{"formula": "Ga6P2As3Sb", "sg": "Pmm2", "xc": "DFT (r2SCAN)", "volume [Å³ per atom]": 22.8}
{"formula": "InRhTe2", "sg": "R-3m", "xc": "DFT (r2SCAN)", "bulk modulus [GPa]": 35}
{"formula": "MgRuGa", "sg": "Pmmm", "xc": "LDA (VWN)", "density of states within about 0.2 eV of the Fermi level [states/eV per atom]": 0.581, "mean Fermi velocity [10⁵ m/s]": 4.585}
{"formula": "Be3Zn2Te5", "sg": "R3m", "xc": "DFT (r2SCAN)", "static dielectric constant": 9.1}
{"formula": "MoPtNi2", "sg": "I4/mmm", "xc": "DFT (r2SCAN)", "resistivity from phonons at 300 K (in the basal plane) [μΩ cm]": 13.22, "resistivity from phonons at 300 K (along c) [μΩ cm]": 53.98, "electron-phonon coupling constant λ": 0.383, "electrons' mean free path at 300 K [nm]": 5.277}
{"formula": "Sc2ZnAl", "sg": "P4/mmm", "xc": "DFT (r2SCAN)", "lattice constant a [Å]": 3.333, "lattice constant c [Å]": 6.789, "density [g/cm³]": 4.013, "mean distance to the nearest neighbour [Å]": 2.888, "shortest distance from Zn to its first shell of neighbours [Å]": 2.872, "longest distance from Zn to its first shell of neighbours [Å]": 2.872}
{"formula": "Mg5ZnS2Te4", "sg": "Cm", "xc": "HISS", "hole mass (harmonic mean over directions) [m_e]": 0.649, "shear modulus (Hill average) [GPa]": 17.77, "Young's modulus (Hill average) [GPa]": 47.26, "highest zone-centre vibration of the computed cell [cm⁻¹]": 340.1, "energy of mixing from Zn3STe2 and Mg3STe2 in the Imm2 structure [meV/atom]": 20.05, "Poisson's ratio (Hill average)": 0.330}
{"formula": "LaLu2Zn", "sg": "P4mm", "xc": "rev-vdW-DF2", "computed band gap [eV]": 0.00}
{"formula": "Ga2BP3", "sg": "Cmc2_1", "xc": "DFT (r2SCAN)", "mean distance from B to its 4 nearest neighbours [Å]": 2.005}
{"formula": "Sr2Bi2O7", "sg": "Imma", "case": "(010) biaxial strain, ε = +1%", "xc": "r²SCAN+D4", "volume [Å³ per atom]": 15.2}
{"formula": "D019 WCo3", "case": "-3% [0001] uniaxial strain, lateral dimensions fixed", "xc": "BEEF-vdW", "density of states within about 0.2 eV of the Fermi level [states/eV per atom]": 0.604, "spin polarisation near the Fermi level [%]": -29.11, "largest spin moment on one atom [μB]": 0.379, "energy relative to the unstrained cell [meV/atom]": 18.92, "uniaxial stress, positive in tension [GPa]": -17.36}
{"formula": "BaCaZnBi2", "sg": "Cmc21", "case": "+1% biaxial strain in the (001) plane", "xc": "DFT (r2SCAN)", "remark": "without LO-TO splitting", "highest zone-center phonon frequency [cm⁻¹]": 214}